Computed values

Mg2SnHg3Se3Te3 in Cm, no. 8 / HISS / theoretical direct gap Eg,dir 1.566 eV / hole effective mass (harmonic mean over directions) 0.508 mₑ
BaCa3O4 in P4/mmm, no. 123 / CAM-B3LYP+SOC / theoretical bandgap energy 6.40 eV
Pb6SnS7 in R-3m, no. 166 / PBEsol / Hill-averaged shear modulus GH 33.15 GPa / modulus of elasticity (Hill average) 83.92 GPa / elastic constant C11 101.7 GPa / elastic constant C12 30.81 GPa / elastic constant C13 46.44 GPa / elastic constant C33 86.32 GPa
tetragonal rutile vanadium dioxide / PBEsol+U / density of states within about 0.2 eV of the Fermi energy 0.098 states/eV per atom / spin polarization around the Fermi energy 100 % / highest spin magnetic moment among all atomic sites 1.022 μ_B
Cu2HgCl2Br2 in C2 / GFN1-xTB (tight binding) / volume per atom 27.2 Å³ per atom
WPt2Cu in P4/mmm, no. 123, biaxially strained by +1.5% in the (100) plane, cell otherwise fixed / PET-OMAD-S (machine-learned potential) (remark: without LO-TO splitting) / ω_max(Γ) 191 cm-1
RbIr2As2 in I4/mmm, no. 139 / HSE06 / lowest ω_opt(Γ) (< 0 if imaginary) 68.05 cm-1
TiMo3S2Se6 in P3m1, no. 156 / r2SCAN+rVV10 (remark: doubtful: it includes the strain energy of another functional's geometry) / E_form -0.90 eV per atom
CdAl4As4S in R3m, no. 160 / PET-MAD-S 1.6 (machine-learned potential) / compression modulus 66 GPa
V2Ni in Fmmm / PBEsol / vt (polycrystal) 3.164 km/s / Debye temperature (elastic) 463.3 K
RuCu2Al3 in P-3m1 / HSE06 / volume per atom 13.1 Å³ per atom
Al3BSb4 in Amm2 / SevenNet-0 (machine-learned potential) / volume per atom 26.6 Å³ per atom
Heusler FeCo2Ge in Fm-3m, +2.4% uniaxial strain along [110] / PBEsol (remark: without LO-TO splitting) / ω_max(Γ) 259 cm-1
Zr2AlIn in I4/mmm / BEEF-vdW / E_form -0.34 eV per atom
ZnLaPtAu in R3m, no. 160 / PET-MAD-S 1.6 (machine-learned potential) / Hill-averaged shear modulus GH 32.89 GPa / modulus of elasticity (Hill average) 88.00 GPa / elastic constant C11 147.6 GPa / elastic constant C12 75.48 GPa / elastic constant C13 65.74 GPa / elastic constant C33 114.4 GPa
CuAlTe2 (copper aluminum telluride) in I-42d, no. 122, -2.4% biaxial strain parallel to (001) / PBEsol+D3 / E_strained − E_unstrained 5.907 meV atom⁻¹ / average in-plane stress (tensile positive) -1.729 GPa